Computed values

With HSE, we obtain for triclinic Hf3SnO8 (space group #1) a calculated band gap of 5.34 eV.

Calculations on PbSi53 (space group F-43m) with r2SCANh yield a calculated band gap of 1.09 eV.

With HSE, we obtain for monoclinic Cs3ScSe3 (space group #12) a calculated band gap of 3.19 eV.

With HSE, we obtain for CsBiZnTe3 (space group Cmcm) a calculated band gap of 0.90 eV.

Calculations on GeV3O9 (space group P-1) with r2SCAN+U yield a calculated band gap of 1.00 eV.

With r2SCAN+rVV10, we obtain for monoclinic Ag16RhSn7Se16S8 (space group #6) a calculated band gap of 0.00 eV.

Calculations on KSi2P3 (space group C2/c) with GW (G0W0 from r2SCAN) yield a calculated band gap of 1.98 eV.

With HSE, we obtain for CdIn4As4Se (space group R3m) a calculated band gap of 0.43 eV.